cubic Y2O3 [Ia-3], Al on Y's site next to Al on Y's site, charge 0, on the Y site with 6 O at 2.25 to 2.33 Å and the Y site with 6 O at 2.28 Å, atom: Al with 5 O at 1.85 to 2.05 Å, part of the defect by HSE06 ΔSCF on r2SCAN geometries (remark: such values missed their lab check, which had only other elements) => Al 2p core-level shift with respect to Al_Y in the 0 charge state -0.02 eV
amorphous Al$_{2}$O$_{3}$ on an amorphous InGa$_{3}$Zn$_{2}$O$_{8}$ substrate, Al atom (bonded to 4 O at 1.79 to 2.11 Å and 1 N at 1.84 Å; bonded to the added N; 3.6 Å into the amorphous Al2O3 from the interface) at an O vacancy with added N (charge -1; 5.4 Å into the amorphous Al2O3 from the interface) in a stack by r2SCAN ΔSCF on HSE06 geometries (remark: atoms' shifts narrowly missed their lab check; one small model of the interface; includes a wider rearrangement of the stack; the frozen core made Al's shifts 12% off in test molecules) => change in the same atom's Al 2p binding energy on introducing the defect -0.50 eV
amorphous Al$_{2}$O$_{3}$ on an amorphous InGaZn$_{4}$O$_{7}$ substrate, Al atom (bonded to 4 O at 1.69 to 1.95 Å; 3.2 Å from the defect's centre; 0.3 Å into the amorphous InGaZn4O7 from the interface) at an O vacancy (charge 0; 1.0 Å into the amorphous InGaZn4O7 from the interface) in a stack by r2SCAN ΔSCF on HSE06 geometries (remark: atoms' shifts narrowly missed their lab check; one small model of the interface; includes a wider rearrangement of the stack; atoms move off their sites; the frozen core made Al's shifts 12% off in test molecules) => change in the same atom's Al 2p binding energy on introducing the defect 0.42 eV
sandwich of non-crystalline Al$_{2}$O$_{3}$ between TaN(001) slabs (oxygen content raised by 4.8 atoms per nm²), Al atom (bonded to 4 O at 1.74 to 1.84 Å; 2.0 Å from the defect's centre; 4.0 Å into the amorphous Al2O3 from the electrode's outer plane) at an O vacancy (2.0 Å into the amorphous Al2O3 from the electrode's outer plane) in a stack by PBEsol ΔSCF on r2SCAN geometries (remark: atoms' shifts narrowly missed their lab check; one small model of the interface; the stack has a lower, rebuilt form; includes a wider rearrangement of the stack; the shift's zero is unsure by a few tenths of an eV; the frozen core made Al's shifts 12% off in test molecules) => shift in the aluminum 2p core-electron binding energy from its mean between 3 and 5.5 Å from the metal in defect-free amorphous Al$_{2}$O$_{3}$ 0.01 eV, Al 2p ΔBE, initial-state part (ref. mean line 3–5.5 Å from the metal in defect-free a-Al$_{2}$O$_{3}$) 0.00 eV, final-state (screening) contribution to the Al 2p binding-energy shift with respect to the mean peak position 3–5.5 Å from the metal in amorphous Al$_{2}$O$_{3}$ without the defect 0.01 eV
amorphous Al2O3 on amorphous SiO2, Al atom (bonded to 3 O at 1.74 to 1.89 Å and 1 Al at 2.67 Å; 1.4 Å from the defect's centre; at the interface) at an O vacancy (charge 0; 0.5 Å into the amorphous Al2O3 from the interface) in a stack by r2SCAN ΔSCF on HSE06 geometries (remark: atoms' shifts narrowly missed their lab check; one small model of the interface; the frozen core made Al's shifts 12% off in test molecules) => change in the same atom's Al 2p binding energy on introducing the defect -0.59 eV
h-BN [P63/mmc], Al on B's site next to B on N's site, at the measured lattice, charge 0, atom: Al with 3 N at 1.80 to 2.08 Å and 1 B at 2.09 Å, part of the defect by r2SCAN ΔSCF (remark: such values missed their lab check, which had only other elements) => Al 2p core-level shift with respect to Al_B in the 0 charge state 0.41 eV, initial-state contribution to the Al 2p core-level shift relative to substitutional Al on the B site in charge state 0 0.97 eV, final-state contribution to the Al 2p core-level shift relative to Al on the B site in charge state 0 -0.56 eV
zinc-blende aluminum arsenide [F$\bar{4}$3m], Si-Te pair ($\mathrm{Si_{Al}}$–$\mathrm{Te_{As}}$), charge 0, atom: Al with 3 As at 2.44 to 2.45 Å and 1 Te at 2.64 Å, 2.6 Å from the defect by HSE06 ΔSCF on r2SCAN geometries (remark: such values missed their lab check, which had only other elements; one k-point can split like atoms by about 0.3 eV) => ΔBE(Al 2p) vs. defect-free bulk 0.15 eV
amorphous Al$_{2}$O$_{3}$ on an amorphous InGaZnO$_{4}$ substrate, Al atom (bonded to 4 O at 1.74 to 1.79 Å; 2.2 Å from the defect's centre; 0.1 Å into the amorphous InGaZnO4 from the interface) at an O vacancy (charge 0; 0.2 Å into the amorphous InGaZnO4 from the interface) in a stack by HSE06 ΔSCF (remark: atoms' shifts narrowly missed their lab check; one small model of the interface; the frozen core made Al's shifts 12% off in test molecules) => change in the same atom's Al 2p binding energy on introducing the defect 0.10 eV
Si$_{3}$N$_{4}$ on polar Al$_{0.25}$Ga$_{0.75}$N surfaces, Al atom (bonded to 3 N at 1.76 to 1.89 Å; 2.2 Å from the defect's centre; 1.0 Å into the Al0.25Ga0.75N from the interface at the N face (000-1) of Al0.25Ga0.75N) at an N vacancy (charge +3; 3.3 Å into the Al0.25Ga0.75N from the interface at the N face (000-1) of Al0.25Ga0.75N) in a stack by HSE06 ΔSCF (remark: atoms' shifts narrowly missed their lab check; one small model of the interface; the frozen core made Al's shifts 12% off in test molecules; not converged with the cell's size) => E$_{B}$(Al 2p) − ⟨E$_{B}$⟩(Al 2p inside defect-free Al$_{0.25}$Ga$_{0.75}$N) 1.20 eV
4H-silicon carbide [P6$_{3}$mc], Al-O pair ($\mathrm{Al_{Si}}$–$\mathrm{O_{i}}$), 4H polytype, charge +1, on the Si site with 4 C at 1.88 to 1.89 Å and the C site with 4 Si at 1.88 to 1.90 Å, atom: Al with 1 O at 1.91 Å and 3 C at 1.91 to 1.97 Å, part of the defect by HSE06 ΔSCF on r2SCAN geometries (remark: such values missed their lab check, which had only other elements) => Al 2p core-level shift with respect to Al_Si in the -1 charge state 1.85 eV
amorphous Al$_{2}$O$_{3}$ on an amorphous In$_{3}$GaZn$_{2}$O$_{8}$ substrate, Al atom (bonded to 3 O at 1.74 to 1.80 Å and 1 N at 1.80 Å; bonded to the added N; 0.4 Å into the amorphous Al2O3 from the interface) at an O vacancy with added N (charge -1; 0.1 Å into the amorphous In3GaZn2O8 from the interface) in a stack by PBEsol ΔSCF on HSE06 geometries (remark: atoms' shifts narrowly missed their lab check; one small model of the interface; the frozen core made Al's shifts 12% off in test molecules) => change in the same atom's Al 2p binding energy on introducing the defect -0.64 eV, Al 2p chemical shift due to initial-state effects, relative to the same atom in the defect-free system -0.48 eV, final-state contribution to the Al 2p core-level shift relative to the same atom without the defect -0.16 eV
hexagonal lanthanum oxide [P$\bar{3}$m1], Al-Sr pair ($\mathrm{Al_{La}}$–$\mathrm{Sr_{La}}$), charge -1, atom: Al with 4 O at 1.79 to 1.81 Å, part of the defect by r2SCAN ΔSCF (remark: such values missed their lab check, which had only other elements) => Al 2p core-level shift with respect to Al_La in the 0 charge state -0.16 eV, initial-state contribution to the Al 2p core-level shift relative to substitutional Al on the La site in charge state 0 -0.16 eV, final-state contribution to the Al 2p core-level shift relative to Al on the La site in charge state 0 0.00 eV
zinc-blende ZnSe, Al-N pair ($\mathrm{Al_{Zn}}$–$\mathrm{N_{Se}}$), charge 0, atom: Al with 1 N at 1.85 Å and 3 Se at 2.48 Å, part of the defect by PBEsol ΔSCF on r2SCAN geometries (remark: such values missed their lab check, which had only other elements) => Al 2p core-level shift with respect to Al_Zn in the +1 charge state -0.56 eV
amorphous ZrO$_{2}$ on an amorphous Al$_{2}$O$_{3}$ substrate, Al atom (bonded to 5 O at 1.83 to 2.03 Å; 1.8 Å from the defect's centre; 1.7 Å into the amorphous Al2O3 from the interface) at an O vacancy (charge +2; 0.1 Å into the amorphous Al2O3 from the interface) in a stack by HSE06 ΔSCF (remark: atoms' shifts narrowly missed their lab check; one small model of the interface; includes a wider rearrangement of the stack; atoms move off their sites; the defect has rebonded away from its first site; the frozen core made Al's shifts 12% off in test molecules) => Al 2p BE shift (reference: mean peak position inside the amorphous Al$_{2}$O$_{3}$, defect absent) 0.79 eV
2H-aluminum nitride, Hf-N pair ($\mathrm{Hf_{Al}}$–$\mathrm{N_{i}}$), charge 0, atom: Al with 5 N at 1.90 to 1.93 Å, 1.9 Å from the defect by HSE06 ΔSCF on r2SCAN geometries (remark: such values missed their lab check, which had only other elements) => ΔBE(Al 2p) vs. defect-free bulk -0.18 eV
α-alumina [R$\bar{3}$c], Ge-Hf pair ($\mathrm{Ge_{Al}}$–$\mathrm{Hf_{Al}}$), charge -2, atom: Al with 3 O at 1.79 Å, 2.5 Å from the defect by HSE06 ΔSCF on r2SCAN geometries (remark: such values missed their lab check, which had only other elements) => ΔBE(Al 2p) vs. defect-free bulk -1.29 eV